DFT results

ligand redistribution SnCl₂(g) + SiH(CH₃)₃(g) → SnHCl(g) + SiCl(CH₃)₃(g); ωB97X-D3(BJ); length of the newly formed Sn–H bond in the first product 1.77 Å; Sn–H Mayer bond order in the first product (new bond) 0.96; Hirshfeld charge of Sn in the first product 0.39 e; Si-Cl distance (new bond, second product) 2.08 Å; Si–Cl Mayer bond order in the second product (new bond) 1.09; Hirshfeld charge of the silicon atom in the second product 0.39 e